Cd4Al3GaBi4Te4 (R3m)
functional: BEEF-vdW
remark: doubtful: it includes the strain energy of another functional's geometry
mixing energy relative to CdGaBiTe and CdAlBiTe in the R3m structure: 0.437 meV atom⁻¹